First-principles data

formula & space group & functional & result \\
\hline
Br$_{4}$CdI$_{2}$InTl & C2 & r²SCAN & reciprocal of the direction-averaged inverse hole effective mass 0.877 m_0; max. Γ phonon freq. (computed cell) 171.5 1/cm; ΔE$_{mix}$ vs. P312 TlCdInBr$_{6}$ and P312 TlCdInI$_{6}$ -1.341 meV atom⁻¹ \\
Ca$_{6}$S$_{3}$SeTe$_{2}$ & C2 & r2SCAN+D3(BJ)-ATM & reciprocal of the direction-averaged inverse hole effective mass 0.428 m_0; ΔE$_{mix}$ vs. C2/m Ca$_{6}$SeTe$_{5}$ and C2/m Ca$_{6}$SeS$_{5}$ 48.83 meV atom⁻¹ \\
AsGa$_{4}$P$_{2}$Sb & Pmm2 & PBEsol+D3(BJ)-ATM+SOC & formation enthalpy -0.23 eV per atom \\
intermetallic V$_{4}$Mn$_{5}$Os & Cmmm & GGA-PBEsol & magnetic moment 0.21 μB/atom \\
BCo$_{2}$GeY & I4mm & r²SCAN & volume per atom 13.5 A^3/atom \\
titanium telluride (TiTe$_{2}$) & P6$_{3}$mc & rVV10+SOC & DOS near E$_{F}$ (about ±0.2 eV) 0.552 states/eV per atom \\
HgPb$_{2}$SeTe$_{2}$ & Imm2 & r2SCAN+rVV10 & DOS near E$_{F}$ (about ±0.2 eV) 0.286 states/eV per atom \\
rubidium aluminum fluoride (Rb$_{2}$AlF$_{6}$) & P$\bar{3}$m1 & SevenNet-l3i5 (machine-learned potential) & volume per atom 16.7 A^3/atom \\